Simulation summary

MgCdZn4O6 (space group P3m1) by SCAN => electron band mass 0.20 m0
tetragonal Al4InAs4Sb (space group I-4m2, #119), ε_biax = +2.4% in the (001) plane, all other strains zero by LAK => electron band mass 0.14 m0
rhombohedral VLiSe2 (space group R3m, #160), ε_biax = +1.5% in the (0001) plane, all other strains zero by LDA => electron band mass 1.07 m0
rhombohedral BiBa2AsO6 (space group R-3, #148), in the Ba2BiSbO6 lattice by rMS-RPBEl => electron band mass 0.28 m0
orthorhombic ordered Mg0.5Cd0.5Se (space group Amm2, #38), in the MgCdTe2 lattice by r²SCAN+D3(BJ) => electron band mass 0.21 m0
trigonal WSSe (space group P3m1, #156) by GFN1-xTB (tight binding) (remark: doubtful: it relaxed to a cell whose proportions differ from the given one's by over 8%) => electron band mass 0.58 m0
H3Se2 (space group P1), at 2 GPa by r²SCAN+D3(BJ) => electron band mass 0.36 m0
monoclinic B2S2O9 (space group C2, #5), +1.5% equibiaxial strain in (001) by LDA => electron band mass 1.02 m0
β-V2Zn2O7 by LDA (VWN) (remark: doubtful) => electron band mass 1.27 m0
orthorhombic MnCaO3 (space group Cmcm, #63) by PBEsol => electron band mass 1.35 m0
hexagonal LiO (space group P63/mmc), +1.5% uniaxial strain along [1-100], other dimensions held by r2SCAN => electron band mass 0.93 m0
wolframite-type TaGaO4, +2% equibiaxial strain in (010) by PBEsol => electron band mass 0.91 m0
tetragonal InAlPd2Ta2 (space group P-4m2, #115) by MS1 (remark: doubtful) => electron band mass 0.31 m0
triclinic C28H12F4N4O2S2 (space group P-1, #2) by HSEsol (remark: doubtful) => electron band mass 2.29 m0
trigonal Zn2Cd3MgS6 (space group P3m1, #156), ε_biax = -3% in the (11-20) plane, all other strains zero by PBEsol => electron band mass 0.18 m0
cubic CdMgRb2F6 (space group Fm-3m, #225) by HSE06 => electron band mass 0.53 m0